Computed values

With HSE06 hybrid DFT, we obtain for a defect pair of substitutional Al on the Ga site and substitutional Zn on the Ga site in wurtzite GaN (net spin moment: 1 μB for charge 0, 0 μB for charge -1) (remark: such values missed their lab check) an effective phonon energy ħΩ in charge state 0, along the 0/-1 configuration coordinate of 25 meV, an E_rel (q = -1, from the q = 0 geometry) of 0.59 eV, a Huang–Rhys factor for lattice relaxation after the charge-state change 0 → -1, evaluated in charge state -1 of 13, an effective phonon energy ħΩ in charge state -1, along the 0/-1 configuration coordinate of 39 meV and an emission FWHM at 0 K for electron capture in charge state 0 of 0.43 eV.
Calculations on substitutional Y on the In site in bixbyite In2O3 in Ia-3 (on In bonded to 6 O at 2.19 Å on average, magnetization 1 μB per cell at charge +1 and 0 μB per cell at charge 0) with HISS (remark: such values missed their lab check) yield an effective phonon energy ħΩ in charge state +1, along the +1/0 configuration coordinate of 26 meV, an E_rel (q = 0, from the q = +1 geometry) of 1.46 eV, a Huang–Rhys factor for lattice relaxation after the charge-state change +1 → 0, evaluated in charge state 0 of 41, an effective phonon energy ħΩ in charge state 0, along the +1/0 configuration coordinate of 33 meV and an emission FWHM at 0 K for electron capture in charge state +1 of 0.53 eV.
With HSE06 hybrid DFT, we obtain for Al on Y's site in cubic Y2O3 in Ia-3 (on the Y site with 6 O neighbours at a mean 2.28 Å, net spin 2 μB at charge +2 and 1 μB at charge +1) (remark: such values missed their lab check) an effective phonon energy ħΩ in charge state +2, along the +2/+1 configuration coordinate of 32 meV, an E_rel (q = +1, from the q = +2 geometry) of 1.17 eV, a Huang–Rhys factor for lattice relaxation after the charge-state change +2 → +1, evaluated in charge state +1 of 29 and an effective phonon energy ħΩ in charge state +1, along the +2/+1 configuration coordinate of 36 meV.
With HSE06 hybrid DFT, we obtain for substitutional Ga on the Ge site in argutite (GeO2) (net spin moment: 1 μB for charge 0, 0 μB for charge -1) (remark: such values missed their lab check) an effective phonon energy ħΩ in charge state 0, along the 0/-1 configuration coordinate of 36 meV, an E_rel (q = -1, from the q = 0 geometry) of 1.32 eV, a Huang–Rhys factor for lattice relaxation after the charge-state change 0 → -1, evaluated in charge state -1 of 26, an effective phonon energy ħΩ in charge state -1, along the 0/-1 configuration coordinate of 44 meV and an emission FWHM at 0 K for electron capture in charge state 0 of 0.64 eV.
With HSE06 hybrid DFT, we obtain for substitutional N on the O site in alpha-Al2O3 (net spin moment: 1 μB for charge +4, 0 μB for charge +3) (remark: it has rearranged away from the named sites; the same atoms are lower as another defect; an unsure charge correction; such values missed their lab check) an effective phonon energy ħΩ in charge state +4, along the +4/+3 configuration coordinate of 59 meV, an E_rel (q = +3, from the q = +4 geometry) of 1.86 eV, a Huang–Rhys factor for lattice relaxation after the charge-state change +4 → +3, evaluated in charge state +3 of 28, an effective phonon energy ħΩ in charge state +3, along the +4/+3 configuration coordinate of 60 meV and an emission FWHM at 0 K for electron capture in charge state +4 of 0.85 eV.
Calculations on substitutional Al on the Ti site in rutile (TiO2) (net spin moment: 1 μB for charge 0, 0 μB for charge -1) with DD-r2SCAN (remark: depends on the cell's size; such values missed their lab check) yield an effective phonon energy ħΩ in charge state 0, along the 0/-1 configuration coordinate of 25 meV, an E_rel (q = -1, from the q = 0 geometry) of 1.44 eV, a Huang–Rhys factor for lattice relaxation after the charge-state change 0 → -1, evaluated in charge state -1 of 45, an effective phonon energy ħΩ in charge state -1, along the 0/-1 configuration coordinate of 28 meV and an emission FWHM at 0 K for electron capture in charge state 0 of 0.53 eV.
With r2SCAN meta-GGA, we obtain for substitutional Ba on the Zr site in baddeleyite (ZrO2) (net spin moment: 0 μB for charge 0, 1 μB for charge -1) (remark: one charge is never the lowest (negative U); such values missed their lab check) an effective phonon energy ħΩ in charge state 0, along the 0/-1 configuration coordinate of 43 meV and an effective phonon energy ħΩ in charge state -1, along the 0/-1 configuration coordinate of 28 meV.
With HSE06 hybrid DFT, we obtain for substitutional Cd on the Ti site in antiferrodistortive TiSrO3 (N↑ − N↓ equivalent to 1 μB at q = +1 and 0 μB at q = 0, higher-lying local minimum at q = 0) (remark: depends on the cell's size; may include a distortion of the host itself; such values missed their lab check) an effective phonon energy ħΩ in charge state +1, along the +1/0 configuration coordinate of 30 meV, an E_rel (q = 0, from the q = +1 geometry) of 1.53 eV, a Huang–Rhys factor for lattice relaxation after the charge-state change +1 → 0, evaluated in charge state 0 of 44, an effective phonon energy ħΩ in charge state 0, along the +1/0 configuration coordinate of 30 meV and an emission FWHM at 0 K for electron capture in charge state +1 of 0.62 eV.
With HSE06 hybrid DFT, we obtain for a defect pair of a substitutional Ge impurity and a substitutional In impurity in c-Si (net spin moment: 1 μB for charge 0, 0 μB for charge -1) (remark: such values missed their lab check) an effective phonon energy ħΩ in charge state 0, along the 0/-1 configuration coordinate of 22 meV, an E_rel (q = -1, from the q = 0 geometry) of 0.14 eV, a Huang–Rhys factor for lattice relaxation after the charge-state change 0 → -1, evaluated in charge state -1 of 5.1, an effective phonon energy ħΩ in charge state -1, along the 0/-1 configuration coordinate of 28 meV and an emission FWHM at 0 K for electron capture in charge state 0 of 0.15 eV.
With HSE06 hybrid DFT, we obtain for substitutional N on the O site in B1 MgO (net spin moment: 1 μB for charge +2, 2 μB for charge +1) (remark: one charge is never the lowest (negative U); a lower electronic state was found; one vibration describes it poorly; such values missed their lab check) an effective phonon energy ħΩ in charge state +2, along the +2/+1 configuration coordinate of 109 meV, a Huang–Rhys factor for lattice relaxation after the charge-state change +2 → +1, evaluated in charge state +1 of 120 and an effective phonon energy ħΩ in charge state +1, along the +2/+1 configuration coordinate of 44 meV.